r²SCAN gives CdMgSSe (Cm, No. 8) a V/N of 26 Å^3/atom.

r²SCAN gives Ca₂HgGe (I4/mmm, No. 139) a V/N of 25 Å^3/atom.

PET-MAD-S 1.6 (machine-learned potential) predicts that CsCd4Bi3 (P4/mmm) (remark: without LO-TO splitting) has a highest optical phonon frequency at Γ of 129 1/cm.

GGA-PBEsol gives Cu2ZnGeTe4 (I-4) (-1% uniaxial strain along [100]) a lowest Γ-point phonon frequency excluding acoustic modes (imaginary reported as negative) of 52.90 1/cm.

GGA-PBEsol gives FePdCu2 (P4mm) (-2% uniaxial strain along [100]) a net magnetization of 0.7 μB/atom.

LDA (VWN) gives Fe₄ZrSi₃ (P4/mmm, No. 123) a DOS within ~0.2 eV of EF of 0.385 states/eV per atom.

GGA-PBEsol predicts that La6Zn4AlSi (I4/mmm) has a V/N of 25 Å^3/atom.

r²SCAN predicts that eta-Ti₃N₂ (pressure: 15 GPa) has a lowest Γ-point phonon frequency excluding acoustic modes (imaginary reported as negative) of 165.2 1/cm.

MS-PBEl predicts that Ni₅AuSn₂ (Amm2, No. 38) (remark: doubtful: it includes the strain energy of another functional's geometry) has a formation enthalpy of -0.1 eV atom⁻¹.

GFN1-xTB (tight binding) gives zinc-blende AlAs (F-43m, No. 216) (+3% [110] uniaxial strain) an energy relative to the unstrained structure of 4.179 meV per atom and a σ (uniaxial, tension positive) of 2.003 GPa.

r²SCAN predicts that Zn5Cu4 (I4/mmm) (at 4 GPa) has a volume change of -2.869 %.

r2SCAN+D3(BJ) gives Ag₂TeF₆ (R-3, No. 148) a mass density of 5.711 g/cm³, an average nearest-neighbor distance ⟨dNN⟩ of 2.171 angstrom, a lattice parameter a of 6.312 angstrom, a lattice constant c of 11.56 angstrom and an average of the 3 shortest interatomic distances from the F site of 2.349 angstrom.

HSE predicts that Cs4Au2SbAs (Amm2) has a V/N of 40 Å^3/atom.

GGA-PBEsol gives GaAl₂BP₄ (R3m, No. 160) (-2.4% biaxial strain parallel to (0001)) (remark: without LO-TO splitting) a highest optical phonon frequency at Γ of 718 1/cm.

LDA gives CaZn2AlSi (Imm2) a DOS within ~0.2 eV of EF of 0.190 states/eV per atom.

PBEsol+DMFT predicts that PdRuF₆ (R-3, No. 148) has a largest lasting magnetic moment of any d shell in the paramagnetic regime of 1.875 μ_B and a maximum instantaneous local moment of a d shell of 2.086 μ_B.

GGA-PBEsol predicts that Y3Pt2NiGa3 (P-62m) has a lowest Γ-point phonon frequency excluding acoustic modes (imaginary reported as negative) of 85.47 1/cm.

When unstrained BaF2 (Fm-3m) is measured, the band gap is 10.6 eV. AM05 predicts that cubic BaF2 (Fm-3m) (-3% biaxial strain in the (001) plane, other dimensions held) has a computed E_gap of 7.3 eV.

MACE-MPA-0+D3(BJ) (machine-learned potential) gives InGa₅Sb₆ (P3m1, No. 156) a lowest Γ-point phonon frequency excluding acoustic modes (imaginary reported as negative) of 25.46 1/cm.

GGA-PBEsol gives Ag₂CdGeSe₂S₂ (P1, No. 1) (remark: without LO-TO splitting) a highest optical phonon frequency at Γ of 348 1/cm.

r²SCAN predicts that ScZr₄NbSi₄ (P4/m, No. 83) has a V/N of 18 Å^3/atom.

r²SCAN gives CsNbCl6 (R-3) (at 6 GPa) a V/N of 24 Å^3/atom.

r²SCAN predicts that Rb₂ThPbSeS₃ (Pm, No. 6) has an electron effective mass of 0.83 m_0.

GGA-PBEsol gives MgHg2Zn3S6 (Cm) a V/N of 22 Å^3/atom.

PBEsol on HSE06 bands + SOC predicts that ScAlN₂ (P-4m2, No. 115) (+1% biaxial strain parallel to (110)) has an orientation-averaged mobility of holes at 300 K of 57.69 cm²/Vs, an average μh in the strain plane at 300 K of 72.42 cm²/Vs and a p-type carrier mobility at 300 K, perpendicular to the plane of applied strain of 28.22 cm²/Vs.

MACE-MPA-0 (machine-learned potential) gives Ti₂PdAl₃ (R-3m, No. 166) (remark: without LO-TO splitting) a highest optical phonon frequency at Γ of 450 1/cm.

HSE gives WNi₈ (I4/mmm, No. 139) a computed E_gap of 0.0 eV.

GGA-PBEsol predicts that Ru4Al3Ge (P4/mmm) has a bulk elastic modulus of 225 GPa.

r²SCAN predicts that Pb₄CGe₃ (P-4m2, No. 115) has a mass density of 7.751 g/cm³, an average nearest-neighbor distance ⟨dNN⟩ of 2.607 angstrom, a lattice parameter a of 4.292 angstrom, a lattice constant c of 12.31 angstrom and an average of the 4 shortest interatomic distances from the Pb site of 2.647 angstrom.

PET-OMat-S (machine-learned potential) predicts that LiInP (P-3m1, No. 164) (remark: without LO-TO splitting) has a highest optical phonon frequency at Γ of 357 1/cm.

M05 predicts that ThNBr (P4/nmm, No. 129) (-1% biaxial strain parallel to (001)) has a computed E_gap of 4.9 eV.

MACE-MPA-0 (machine-learned potential) predicts that Lu₂AlSn₃O₆ (C2/m, No. 12) (in the Lu₂ScSn₃O₆ lattice) has a lowest Γ-point phonon frequency excluding acoustic modes (imaginary reported as negative) of 43.43 1/cm.